Simulation summary

Be1 Te2 Zn1 (Pna2<sub>1</sub>) | r²SCAN | harmonic average of the effective mass of holes over crystal directions 0.343 m_0